DFT results

* ordered Sr0.5Ca0.5ZrNb2O8 in C2: WC reciprocal of the direction-averaged inverse hole effective mass 1.874 m_e
* BiSb3Te6 in Cm, two-dimensional (2D) nanosheet, 2 layers: r2SCAN ionization potential 4.79 eV
* InGa5Te6 in Cm, sheet, 1 layer: rev-vdW-DF2 ionization potential 5.18 eV
* hexagonal Pd2Ge in P-62m: r2SCAN density of states within about 0.4 eV of the Fermi energy 0.217 states/eV per atom
* Au2CuSn3 (10-10) surface in P-3m1, 7.4 Å film: vdW-DF-cx density of states within about 0.2 eV of the Fermi energy 0.547 states/eV per atom
* Rb2ZnNiCl6 in P-3, point defect Ba_{Rb}, 1 in 6: HSE06 calculated largest energy gap near the Fermi level 2.849 eV, calculated electronic gap between occupied and empty levels 0.177 eV, net spin magnetisation per cell 5 μB, largest atomic spin magnetic moment 1.407 μB
* Ge2SbBiSe5 in P3m1: HSE06 calculated direct gap E_g,dir 0.570 eV
* ordered YSc1.5Al0.5N3 in Cm: PBE (remark: doubtful: it includes the strain energy of another functional's geometry) E_form -1.63 eV/atom
* ScHO2 in Cmc21, two-dimensional (2D) nanosheet, 2 layers: vdW-DF-cx reciprocal of the direction-averaged inverse hole effective mass 0.754 m_e
* Zr3Ti4PdSi8 in Pm: PBE a 8.513 Å, b 3.702 Å, cell parameter along the c axis 8.529 Å, conventional-cell β 106.2 °
* ordered ScAl0.5Ga1.5As3 in P31m: PBEsol (remark: doubtful) reciprocal of the direction-averaged inverse hole effective mass 0.224 m_e
* ordered Mg0.2Hg0.8Te in F222, point defect Ga_{Hg} (site 1 of 2), 1 in 12: PBEsol a 6.505 Å, b 6.508 Å, cell parameter along the c axis 32.28 Å, avg. dopant–NN distance (4 neighbors) 2.686 Å, ΔV/V (per-atom volumes) -0.284 %
* SnGeO4 in P21/c, (001) surface, 7.4 Å film: HSE06@PBE calculated direct gap E_g,dir 2.330 eV
* AuAg2 (10-11) surface in P-3m1, 4.8 Å film: PBE avg. NN distance r_NN 2.917 Å, geometric slab thickness excluding atomic radii 2.484 Å, closest atom–atom distance 2.912 Å
* Ruddlesden–Popper Cs2CdCl4 (100) surface in I4/mmm, 5.4 Å film: PBE electron affinity χ 2.59 eV
* NbMoCN in P3m1, point defect N_{C} (q = 0), 36-atom cell: PBE density of states within about 0.4 eV of the Fermi energy 0.355 states/eV per atom